Calculations on a sulfur substitutional on boron (S(B)) (site 2 of 2) in ScNbB₄ (space group Pmmm, no. 47) (substituted fraction x = 1/16) with PET-OMat-S (machine-learned potential) yield a substitutional energy of 3.13 eV.

Calculations on a boron substitutional on germanium (B(Ge)) (site 1 of 2) in SnZrGe₂Si₂N₈ (space group Pm, no. 6) (substituted fraction x = 1/6) with GGA-PBE yield a substitutional energy of 0.94 eV.

Calculations on a silicon substitutional on phosphorus (Si(P)) in Y₂PCl₃ (space group P4/mmm, no. 123) (substituted fraction x = 1/4) with PET-OMat-S (machine-learned potential) yield a substitutional energy of 2.06 eV.

Calculations on a bromine substitutional on selenium (Br(Se)) in TiSnS₃Se (space group P3m1, no. 156) (substituted fraction x = 1/4) with DFT-LDA yield a substitutional energy of -0.91 eV.